Calculated properties

Q: What does DFT (r2SCAN) give for Cd replacing Hf (Cd_Hf) in monoclinic HfO2 (P21/c, monoclinic) (total spin moment of 1 μB in the +1 charge state and 0 μB in the 0 charge state) (remark: the same atoms are lower as another defect; from an extrapolated curve; such values missed their lab check)?
A: The relaxation energy (charge +1, from the geometry of charge 0) is 0.60 eV and the Huang Rhys factor (charge +1, from the geometry of charge 0) is 16.